[r²SCAN+rVV10] SiH2(NHtBu)2 adsorbed on α-cristobalite SiO2(101) with 4.9 single silanols per nm², coverage 0.61 per nm², intact: surface distortion energy = 0.27 eV, E_def(adsorbate) = 0.24 eV, interaction energy of the deformed adsorbate and surface = -1.64 eV, non-local dispersion part of the adsorption energy = -0.49 eV
[hybrid DFT (HSE06)] ordered Hf0.5Zr0.5O2 [Pc, no. 7], H at an interstitial site adjacent to H at an interstitial site (H_i–H_i), polar orthorhombic phase, Hf and Zr in alternate (001) planes, charge -1, spin 1/2, about C1 symmetry, nucleus: Zr with 7 O at 2.06 to 2.33 Å and 1 H at 2.22 Å, 3.71 Å from the atom with the most spin (remark: hardly checked against measurements for such a metal; this charge is never the stable one; much of the isotropic part may be the PAW potential's error; the isotropic part is numerically unsure by about 3 MHz; the orbital term is left out, and may be large; the isotropic part lacks core polarization): ⁹¹Zr isotropic hyperfine coupling constant = 12.3 MHz
[rev-vdW-DF2] otherwise H-covered Si(110), band of the Si-H stretch of SiH bonded to Si (one mode per cell) at the reacting site after the step SiH2Cl* → SiH* + HCl(g) (at two bonded surface atoms (Si-SiH2Cl and Si-H)), 1.3 nm² cell (remark: the product may have lower forms): wave number (harmonic) = 1939 cm-1
[HSE06-D3(BJ)//r²SCAN+rVV10] fluorinated m-ZrO2(-111) with 18.0 F/nm², reaction Zr* + 4 F* + THF(g) → Zr vacancy + ZrF4(THF)(g) at a top Zr atom (originally bonded to already come out onto the surface, 6.4 Å from its site, and has 6 F), in a rebuilt form of the surface, 1.33 nm² cell (remark: not checked against measurements; the surface has many rebuilt forms, and lower ones may exist; the surface is metastable, as it has a lower form): total reaction energy per atom removed = 1.53 eV